[DFT (r2SCAN)] Sc₂SnTe (#187): V/N = 26.3 Å3/atom
[DFT (r2SCAN)] Y₂WRuB₄ (#11): V/N = 12.8 Å3/atom